{"compound": "bare (0001) face of ruthenium", "system": "reaction RuCp2 → C10H9Ru* + H* (by C-H scission; RuCp2 = bis(cyclopentadienyl)ruthenium) at a full inhibitor layer of aniline (bound by aniline → C6H6N* + ½ H2; 1.9 per nm²), less one molecule per cell,, simulation cell cross-section 1.57 nm²", "method": "r2SCAN+rVV10", "TS bond length of the reacting C–H pair [angstrom]": 1.54, "TS bond length of the reacting H–Ru pair [angstrom]": 1.66, "TS bond length of the reacting C–Ru pair [angstrom]": 2.02}